Within transition-state theory on ωB97M-V//r2SCAN+rVV10, the reaction Ru(acac)2(CO)2 → Ru(acac)2(CO)* + CO (Ru(acac)2(CO)2 = bis(acetylacetonato)dicarbonylruthenium) at a full inhibitor layer of acetic acid (bound by AcOH + OH* → C2H3O2* + H2O; 3.4 per nm²) on amorphous SiO₂ surface with an OH density of 4.1 nm⁻² (A = 1.45 nm², P = 10 Pa) (remark: not checked against measurements; an unconfirmed saddle; crowded by its periodic images; one patch of a glass that a learned potential made; the slab has a lower form; with estimated vibrations) is found to have an Arrhenius E_a of the reaction from the adsorbed state at 250 °C of 1.73 eV and a log10 of the forward rate constant from the adsorbed state (s⁻¹) at 250 °C of -5.7.